DFT results

At the r2SCAN+U level, Cs2CrO4 (100) [C2/m, No. 12] (spin-unpolarized) shows a valence band maximum below the vacuum level of 4.91 eV.
At the r2SCAN meta-GGA level, the (100) surface of Ca2GaPN4 [I-4] shows a valence band maximum below the vacuum level of 4.90 eV.
According to r2SCAN meta-GGA, Cu3MgGaGeO6 (100) [C2, No. 5] has a valence band maximum below the vacuum level of 4.82 eV.
At the r2SCAN meta-GGA level, Ba7Nb2O12 (100) [P2/c, No. 13] shows a valence band maximum below the vacuum level of 3.79 eV.
According to r2SCAN+rVV10, a (001)-oriented surface of LiAgVO3(OH) [P21, No. 4] has a valence band maximum below the vacuum level of 5.78 eV.
According to r2SCAN+rVV10, In3GaN4 (210) [Pmn21, No. 31] has a valence band maximum below the vacuum level of 5.37 eV.
According to r2SCAN meta-GGA, Lu2Zn6Th2O6S7 (11-20) [P3m1, No. 156] has a valence band maximum below the vacuum level of 4.45 eV.
According to r2SCAN+U+rVV10, FeAs2O4 (110) [P42/mbc, No. 135] has a valence band maximum below the vacuum level of 5.82 eV.
At the r2SCAN meta-GGA level, CaCu2SiS4 (001) [I-42m, No. 121] shows a valence band maximum below the vacuum level of 5.46 eV.
According to r2SCAN meta-GGA, wurtzite-derived ZnSiN2 (110) has a valence band maximum below the vacuum level of 5.03 eV.
At the r2SCAN meta-GGA level, the (01-12) surface of SrCdO2 [R-3m] shows a valence band maximum below the vacuum level of 5.00 eV.
According to r2SCAN+U+rVV10, Fe9O10 (001) [P-1, No. 2] has a valence band maximum below the vacuum level of 4.60 eV.
At the r2SCAN meta-GGA level, NiAs-type BaO (11-24) [P63/mmc, No. 194] shows a valence band maximum below the vacuum level of 3.14 eV. In the lab, BaO (Fm-3m) shows an ionisation energy of 5 eV (photoemission threshold).
According to r2SCAN+rVV10, Li2Ag8Pb5Mg5S20 (120) [I-4, No. 82] has a valence band maximum below the vacuum level of 5.46 eV.
At the r2SCAN meta-GGA level, K3Ag3Bi2 (0001) [R-3m, No. 166] shows a valence band maximum below the vacuum level of 3.15 eV.
According to r2SCAN meta-GGA, BiGaTeO6 (0001) [P312, No. 149] has a valence band maximum below the vacuum level of 5.55 eV.
At the r2SCAN+rVV10 level, the (310) surface of Na2MgCl4 [Fd-3m] shows a valence band maximum below the vacuum level of 6.61 eV.
At the r2SCAN+rVV10 level, PdPtS4 (001) [P21/c, No. 14] shows a valence band maximum below the vacuum level of 5.24 eV.
At the r2SCAN meta-GGA level, the (011) surface of NaSrSbO4 [P21/c] shows a valence band maximum below the vacuum level of 3.67 eV.
According to r2SCAN+rVV10, NaSbSe2 (10-14) [R-3m, No. 166] has a valence band maximum below the vacuum level of 4.52 eV.
According to r2SCAN+rVV10, the (100) surface of As2SeS2 [P21/c] has a valence band maximum below the vacuum level of 5.73 eV.
According to r2SCAN meta-GGA, ilmenite MgTiO3 (10-14) has a valence band maximum below the vacuum level of 7.20 eV.
According to r2SCAN meta-GGA, Li8P2Se (110) [Immm, No. 71] has a valence band maximum below the vacuum level of 3.32 eV.
At the r2SCAN meta-GGA level, Ca4SnS5 (001) [C2/m, No. 12] shows a valence band maximum below the vacuum level of 4.91 eV.